1. zincblende aluminum monophosphide, biaxial ε∥ = +1%, (110) plane: MACE-MPA-0 (machine-learned potential) cell volume per atom 21 Å³/atom
2. CdHgS2 (P3m1), -2% uniaxial strain along [11-20]: Stillinger-Weber (force field) cell volume per atom 25 Å³/atom